Computed values

* adsorbed CH₂ on bare Mo(110), coverage 0.89 per nm², intact: vdW-DF2 shortest C(adsorbate)-Mo(surface) bond length 2.24 Å